Simulation summary

According to PBEsol, Mn4Se3S (P-43m, #215) (remark: not the ground state) has a net magnetic moment of 2.40 μB/atom.
According to PBEsol, NiCo4Fe5 (P4/m, #83) (applied [100]–[001] shear of +4.5%) has a density of states within about 0.2 eV of the Fermi level of 0.982 states/eV per atom, a spin polarisation near the Fermi level of -69.98 %, a largest spin moment on one atom of 2.687 μB, an energy relative to the unstrained cell of 9.953 meV/atom and a shear stress of 6.392 GPa.
According to HSE06, Li2MgBeN2 (R3m) has a mean electron effective mass of 0.37 m_e.
According to r2SCAN, PbNi2Dy (Fm-3m, #225) has a density of states within about 0.2 eV of the Fermi level of 2.261 states/eV per atom, a mean Fermi velocity of 1.225 10⁵ m/s, a spin polarisation near the Fermi level of -71.22 % and a largest spin moment on one atom of 4.761 μB.